Computed values

Calculations on tetragonal LaCr$_{2}$Si$_{2}$C (space group P4/mmm, #123) with PBEsol+DMFT yield a maximum long-time d-shell magnetic moment in the paramagnetic phase of 0.602 Bohr magnetons and a max. d-shell μ$_{inst}$ of 1.971 Bohr magnetons. Calculations on manganese incorporated on the cobalt sublattice (Mn$_{\mathrm{Co}}$) (12-fold site) in tetragonal GdCo$_{9}$Si$_{2}$ (space group I4$_{1}$/amd, #141) (1 in 18) with PBEsol+DMFT yield a maximum long-time d-shell magnetic moment in the paramagnetic phase of 2.891 Bohr magnetons and a max. d-shell μ$_{inst}$ of 3.197 Bohr magnetons. With PBEsol+DMFT, we obtain for the (110) surface of TiNiAl2 (space group P4/mmm) (4.0 Å film) a maximum long-time d-shell magnetic moment in the paramagnetic phase of 0.626 Bohr magnetons, a max. d-shell μ$_{inst}$ of 1.734 Bohr magnetons and a quasiparticle mass enhancement of 1.672. Calculations on tetragonal FeCoNi$_{3}$ (space group I4mm, #107) with PBEsol+DMFT yield a maximum long-time d-shell magnetic moment in the paramagnetic phase of 2.148 Bohr magnetons and a max. d-shell μ$_{inst}$ of 2.574 Bohr magnetons.